Calculated properties

compound, space group, case, method, computed widest gap near the Fermi level [eV], computed gap between filled and empty levels [eV]
InPS2Se2, P1, "Sn substituting for In, 1 in 6", DFT-PBEsol, 0.765, 0.000